C1 Hf1 Nb1 in Pmn21, no. 31 by DFT (r2SCAN) -> plasma energy ħω_p 3.60 eV, Fermi velocity vF (rms) 4.67 ×10⁵ m/s, figure of merit ρ0λ 18.0 ×10⁻¹⁶ Ω m², minimum plasma energy ħω_p 2.57 eV, plasma frequency along the direction where it is highest 4.96 eV, ρλ product along the best axis 9.41 ×10⁻¹⁶ Ω m²
K2 Mo2 O11 Se2 in Pnma, no. 62 by DFT (r2SCAN) -> electron effective mass along b 3.1 m_e, effective mass of electrons along the crystallographic c axis 7.9 m_e, a-axis electron effective mass 14 m_e